{"formula": "BaSrF4", "sg": "Pmn21", "case": "+1.2% [010]/[100] shear strain", "xc": "PET-OMat-S (machine-learned potential)", "E_strained − E_unstrained [meV per atom]": 0.200, "shear stress [GPa]": 0.306}